We ran r2SCAN on Zr2Co3Si4 (space group Cmce) and found that its ε_2^inter(3 eV) is 13 and its ε_2^inter(5 eV) is 11.